BLYP run on Mo3CrN4 (space group P-3m1), neutral O interstitial, 32-atom cell finished: DOS near E_F (about ±0.4 eV) = 0.439 states/eV per atom, spin polarization near the Fermi level = 3.79 %, net spin magnetization integrated over the cell = 0.269 μB, maximum local spin moment = 1.698 μB
DFT-LDA run on WC-type MoN (space group P-6m2), (11-20) surface, 4.3 Å film finished: E_vac − E_F = 4.2 eV; vs experiment: MoN (phase not stated): work function 5.33 eV (capacitor top electrode material)
GGA-PBE run on 4H-ZnS (space group P63mc), (11-20) surface, 7.6 Å film (remark: doubtful: it includes the strain energy of another functional's geometry) finished: surface formation energy = 0.5 J/m2
r²SCAN run on Mg1 O8 Rh4 Zn1 (space group F-43m, #216) (remark: doubtful: it includes the strain energy of another functional's geometry) finished: E_mix (ref. ZnRh2O4 and MgRh2O4, both Fd-3m) = -1.270 meV atom⁻¹
HSE run on Br1 Cd2 Cl1 H2 O2 (11-20) (space group P3m1, #156), film 7.4 angstroms in thickness finished: electron affinity χ = 3.7 eV
HSE06@PBE run on Mg1 O5 Sn2 (001) (space group Cmcm, #63), film 15.3 angstroms in thickness finished: theoretical energy gap = 2.7 eV
DFT-LDA run on Ga1 O3 Sc1 (space group R3c, #161) finished: V/N = 10 A^3/atom
r²SCAN run on Mo1 Re1 S2 Te2 (space group Imm2, #44), neutral V_S (next to 1 Mo and 2 Re), calculated in a cell of 24 atoms finished: DOS near E_F (about ±0.4 eV) = 0.423 states/eV per atom
DFT-LDA run on cobalt disilicide, thin film exposing the (110) face, ~8 Å thick finished: DOS near E_F (about ±0.2 eV) = 0.663 states/eV per atom
r²SCAN run on tungsten dinitride (11-20) (space group P-6m2, #187), film 7.2 angstroms in thickness finished: theoretical energy gap = 0.0 eV
LAK run on wurtzite gallium antimonide (10-10) (space group P63mc, #186), film 11.2 angstroms in thickness (remark: doubtful: it includes the strain energy of another functional's geometry) finished: surface formation energy = 0.5 J/m2
rev-vdW-DF2 run on C1 Hf1 N1 Zr1 (11-20) (space group R3m, #160), film 4.9 angstroms in thickness finished: E_vac − E_F = 3.7 eV